First-principles data

With optB88-vdW//rev-vdW-DF2, we obtain for the reaction Ru(PhEt)* → Ru(cyclo[C(CHCH3)CHCHCHCHCH])* + H* on Ru(0001) (PhEt: ethylbenzene) (remark: this method puts whole depositions too far uphill) a reaction energy (each species adsorbed separately) of -0.27 eV.